## Zn2TeSe in R3m
r2SCAN+rVV10 results
hole effective mass in the ab plane: 0.33 m_e
hole effective mass along c: 1.9 m_e

## Sr6YMn(BO3)6 in P-1
HSE06 hybrid DFT results
calculated smallest valence-to-conduction band separation at the same k-point: 3.04 eV

## PtGeSe in Pca21
r2SCAN meta-GGA results
elastic tensor component C44: 62.9 GPa
elastic tensor component C55: 65.9 GPa
elastic tensor component C66: 63.9 GPa

## Ca3MgO4 in P4/mmm
r2SCAN shifted to the HSE06 gap results
ordinary refractive index at 589 nm: 1.83
refractive index at 589 nm for light polarized along c: 1.82

## CuMgPu2O8 in Cmmm
r2SCAN meta-GGA results
valence band effective density of states Nv at room temperature: 1.7e+20 cm⁻³
E(VB) − E(VB−1) in the spin channel of the valence-band maximum: 0.04 eV
energy separation between the spin-up and spin-down valence-band maxima: 0.55 eV

## La2AgCuO2Te2 in P-4m2
r2SCAN meta-GGA results
number of 5p electrons per tellurium atom in filled states: 4.8
mean energy of the filled tellurium 5p states measured from the valence band edge: -2.88 eV

## C15H9ClO in P21
r2SCAN + SOC results
spin-splitting energy ΔE (VB): 0.00 meV
SOC-induced conduction-band spin splitting: 0.00 meV

## Na2AgAsO4 in Pmn21
r2SCAN meta-GGA results
mean Bader basin volume V_Bader of Na: 8.8 Å^3
mean Bader basin volume V_Bader of Ag: 23.4 Å^3
mean Bader basin volume V_Bader of As: 8.0 Å^3
mean Bader basin volume V_Bader of O: 17.3 Å^3

## Pd5Cu2Au5 in C2/m
r2SCAN meta-GGA results
Pd–Cu nearest-neighbor distance: 2.75 angstrom
Pd–Au nearest-neighbor distance: 2.76 angstrom
shortest Au–Au bond length: 2.78 angstrom

## C18H15F4IrNO in P-1, 193Ir Mössbauer spectroscopy
r2SCAN+rVV10 results
iridium isomer shift referenced to metallic iridium: -0.26 mm/s

## BiHg4S2Cl5 in P21
r2SCAN+rVV10 shifted to the HSE06 gap results
refractive index n along [010] at λ = 589 nm: 2.33
index of refraction at 7° to the a-axis for a wavelength of 589 nm: 2.34
refractive index at 589 nm nearly normal to the ab plane: 2.56

## La4Sb2PS in P2/m
r2SCAN+rVV10 results
worst-axis ρ0λ: 33.0 ×10⁻¹⁶ Ω m²